Simulation summary

Q: What does r²SCAN give for SrAl(PO4)2 (P-3m1)?
A: The hyperbolic bandwidth is 0.00 eV and the average interband dielectric loss factor ε″ over the 800–2500 nm band is 1.5.

Q: What does r²SCAN+rVV10 shifted to the HSE06 gap give for potassium praseodymium holmium telluride (K3Pr2HoTe6) (C2/m) (remark: 4f levels left out)?
A: The calculated E_onset − Eg is 0.80 eV, the direct absorption edge (α = 10 μm⁻¹) is 2.80 eV, the direct optical absorption coefficient α at λ = 589 nm is 0.00 per μm and the photovoltaic efficiency limit of a 0.5 μm film from direct optical transitions is 6.1 %.

Task: estimate the r²SCAN+rVV10 result for sodium strontium cerium sulfide (NaSr2CeS4) (P2/m).
Answer: maximum local spin magnetic moment μ_spin within a sphere 1.00 μB

Q: What does r²SCAN+rVV10 give for Ti2SbTe2 (R-3m)?
A: The plasma frequency is 2.37 eV, the root-mean-square Fermi velocity is 2.96 ×10⁵ m/s, the product of electrical resistivity ρ and carrier mean free path λ is 27.8 ×10⁻¹⁶ Ω m², the minimum plasma frequency is 1.06 eV, the maximum plasma frequency is 2.81 eV and the ρ0λ along the best axis is 19.8 ×10⁻¹⁶ Ω m².

Task: estimate the r²SCAN result for MgCd2(PO4)2 (P-1).
Answer: E_f -2.3 eV atom⁻¹

Task: estimate the r²SCAN result for Au3In2Sn intermetallic (P21/m).
Answer: average Bader charge of Au -0.75 e, average Bader charge of In 0.76 e and average Bader charge of Sn 0.74 e

Q: What does HSE06 give for Cs2BH4 (P21/m)?
A: The calculated band-gap energy is 0.0 eV.

Task: estimate the r²SCAN+rVV10 shifted to the HSE06 gap result for difluorophenol (P212121).
Answer: a-axis refractive index at 589 nm 1.73, refractive index along the b axis at 589 nm 1.85 and RI at 589 nm (along c) 1.66

Q: What does r²SCAN+U give for cesium titanium fluoride (CsTi3F9) (C2/m)?
A: The PDOS(EF) of titanium 3d orbitals per eV per atom of Ti is 0.93 and the PDOS(EF) of fluorine 2p orbitals per eV per atom of F is 0.025.

Q: What does r²SCAN give for Mn2Co2IrPdAl2 (P-4m2)?
A: The density of states at the Fermi energy including spin-orbit interaction is 0.28 per eV per atom.

Q: What does r²SCAN give for RbSb(PO4)2 (P-3)?
A: The per-atom electron population of the occupied P(3p) states is 1.1, the barycentre of the filled part of the P 3p band referenced to the valence band edge Ev is -5.09 eV, the per-atom electron population of the occupied O(2p) states is 5.0 and the barycentre of the filled part of the O 2p band referenced to the valence band edge Ev is -2.79 eV.

Task: estimate the r²SCAN result for La2YRh2 intermetallic (P4/mbm).
Answer: shortest La–Rh bond length 2.96 Å and shortest Y–Rh bond length 2.98 Å

Task: estimate the r²SCAN+U result for barium neptunium oxide (Ba3NpO6) (C2/m).
Answer: atomic volume 18 Å³ per atom

Q: What does r²SCAN give for niobium ruthenium zinc boride (Nb5Ru10ZnB4) (P4/m)?
A: The atomic volume is 13 Å³ per atom.

Q: What does r²SCAN give for calcium lanthanum copper oxide (CaLaCu2O5) (P4/mmm)?
A: The EFG tensor eigenvalue Vzz for Ca is -1.41 ×10²¹ V/m², the quadrupole asymmetry parameter for calcium is 0.00, the Ca quadrupolar coupling magnitude is 1.39 MHz, the highest nuclear quadrupole resonance frequency of calcium is 0.298 MHz, the EFG tensor eigenvalue Vzz for La is 1.51 ×10²¹ V/m² and the quadrupole asymmetry parameter for lanthanum is 0.00.

Q: What does r²SCAN+rVV10 shifted to the HSE06 gap give for Cs3Cu2Br5 (Pnma)?
A: The direct absorption edge (α = 1 μm⁻¹) is 4.14 eV, the calculated E_onset − Eg is 0.24 eV, the direct absorption edge (α = 10 μm⁻¹) is 5.22 eV, the direct optical absorption coefficient α at λ = 589 nm is 0.00 per μm and the photovoltaic efficiency limit of a 0.5 μm film from direct optical transitions is 0.0 %.

Task: estimate the r²SCAN+rVV10 result for silver indium gallium selenide (Ag2InGaSe4) (I-4).
Answer: shortest Ga–Se bond length 2.41 Å, shortest In–Se bond length 2.60 Å and shortest Ag–Se bond length 2.63 Å

Task: estimate the r²SCAN+U result for magnesium vanadium oxide (MgV4O8) (C2).
Answer: shortest V–O bond length 1.77 Å and shortest Mg–O bond length 1.97 Å

Q: What does r²SCAN give for LaPdAl intermetallic (Pbcm)?
A: The avg. Bader vol. (La) is 23.5 Å3, the avg. Bader vol. (Pd) is 26.2 Å3 and the avg. Bader vol. (Al) is 16.0 Å3.

Q: What does r²SCAN give for Na2SrZn2O4 (C2/m)?
A: The calculated band-gap energy is 2.2 eV.

Task: estimate the r²SCAN result for β-TiFeH (Pmma).
Answer: spectral position of the reflectivity minimum 620 nm and reflectivity at the dip 45 %

Q: What does r²SCAN+U give for barium vanadium fluoride (Ba2V3F10) (C2/m)?
A: The average Bader charge of Ba is 1.74 e, the average Bader charge of V is 1.61 e and the average Bader charge of F is -0.83 e.

Task: estimate the r²SCAN+U shifted to the HSE06 gap result for Na2MoF5 (C2/c).
Answer: n∞ 1.47, electronic dielectric constant 2.15, n at 589 nm 1.48, birefringence in the long-wavelength limit 0.022, birefringence at a wavelength of 589 nm 0.021 and Abbe value 57

Q: What does r²SCAN give for CsBaHg4 intermetallic (P6/mmm)?
A: The average Bader charge of Cs is 0.70 e, the average Bader charge of Ba is 1.30 e and the average Bader charge of Hg is -0.50 e.